DFT results

| Crystal | Symmetry | Case | Method | Remark | E_surf [J/m²] |
|---|---|---|---|---|---|
| BaSr | P-3m1 | (10-10) surface, 3.7 Å film | r2SCAN meta-GGA | - | 0.38 |
| InGa₄NAs₄ | Cm | (0 1 0) slab, 5.9 Å film | r2SCAN meta-GGA | - | 0.62 |
| Pd₂NiF₈ | C2/m | (1 0 0) slab, 13.4 Å film | DFT (PBEsol) | not the ground state | 0.77 |
| AgCu | P2₁/m | (0 0 1) slab, 6.0 Å film | EAM (force field) | - | 1.13 |
| CoAuCu4Sn6 | C2/m | (100) surface, 12.5 Å film | DFT (PBEsol) | - | 1.15 |
| Y₂PdAs₂ | P6₃mc | (11-20) slab, 8.5 Å film | DFT (PBEsol) | - | 1.34 |
| Co₄CuGa₅ | P4/mmm | (1 1 0) slab, 6.0 Å film | r²SCAN+rVV10 | doubtful: it includes the strain energy of another functional's geometry | 1.69 |
| AcHO₂ | P2₁ | (1 0 0) slab, 12.7 Å film | optB86b-vdW | doubtful: it includes the strain energy of another functional's geometry | 0.67 |
| PdNi₅ | P-6m2 | (11-20) slab, 5.1 Å film | EAM (force field) | - | 1.85 |
| VOF | Pnma | (0 0 1) slab, 10.3 Å film | DFT (PBEsol) | - | 1.74 |
| Ti₂Co₃Al₂ | R3m | (11-20) slab, 4.1 Å film | DFT (PBEsol) | - | 1.95 |
| KGeNO | Pca2₁ | (1 0 0) slab, 11.5 Å film | HSE06 hybrid DFT | - | 0.88 |
| LaHfGe₃ | P6₃/mmc | (11-20) slab, 12.8 Å film | r2SCAN meta-GGA | - | 1.34 |
| MnCo | Pmma | (100) surface, 9.7 Å film | HSE06 hybrid DFT | doubtful: it includes the strain energy of another functional's geometry | 3.34 |
| In₄AlP₂Sb₃ | Imm2 | (0 1 0) slab, 4.4 Å film | r2SCAN meta-GGA | - | 0.45 |
| InGaBi₂ | I-42d | (1 1 0) slab, 6.9 Å film | r2SCAN meta-GGA | - | 0.37 |